Crystal & Space group & Functional & Result \\
\hline
CsEu(NH2)3 & C2/c & HSE & computed E_gap 0.5 eV \\
tetragonal AuTa2 & I4/mmm, no. 139 & r²SCAN & formation energy -0.1 eV atom⁻¹ \\
orthorhombic Al3BaPt2 & Cmcm, no. 63 & r²SCAN & DOS at E_F 0.34 per eV per atom \\
Rb2Na4Co2O5 & P42/mnm & r2SCAN+U shifted to the HSE06 gap & refractive index in the long-wavelength limit 1.78; high-frequency relative permittivity 3.18; refractive index at a wavelength of 589 nm 1.84; Δn(λ → ∞) 0.011; birefringence at 589 nm 0.004; Abbe number 18 \\
Rh & P63/mmc & r²SCAN & ε_1 at 633 nm -33; imaginary permittivity ε″ at 633 nm 34 \\
tetragonal BiLaO2Y & I4mm, no. 107 & r²SCAN & atomic volume 22 Å3/atom \\
Ba3InO & Pm-3m & r2SCAN+rVV10 & B 36.2 GPa \\
monoclinic AgYZn & C2/m, no. 12 & r²SCAN & absolute value of eQV_zz/h at the zinc nucleus 14.7 MHz; maximum zinc nuclear quadrupole resonance (NQR) frequency 4.41 MHz \\
monoclinic CoO7P2Sr & P2_1/c, no. 14 & r2SCAN+U & compression modulus 72 GPa \\
NaTl2MnCl6 & I4/m & r2SCAN+U+rVV10 & site-projected magnetic moment of Mn 3.74 μ_B \\
tetragonal MgRh6W & P4/mmm, no. 123 & r²SCAN & electron occupation of the 5d subshell per tungsten atom 4.7; DOS-weighted average of E − E_F over occupied W 5d states -3.37 eV; electron occupation of the 4d subshell per rhodium atom 8.3; DOS-weighted average of E − E_F over occupied Rh 4d states -2.81 eV \\
orthorhombic Br7Ce2K & Cmmm, no. 65 & HSE & computed E_gap 4.2 eV \\
orthorhombic BiLa12Si5 & Immm, no. 71 & r²SCAN & formation energy -0.6 eV atom⁻¹ \\
tetragonal Ag2CuLa3 & P4/mmm, no. 123 & r²SCAN & formation energy -0.2 eV atom⁻¹ \\
hexagonal GaGe2Ru3Sc3 & P-62m, no. 189 & r²SCAN & average interband dielectric loss factor ε″ over the 800–2500 nm band 21 \\
tetragonal GaRu5V4 & P4/mmm, no. 123 & r²SCAN & compression modulus 251 GPa \\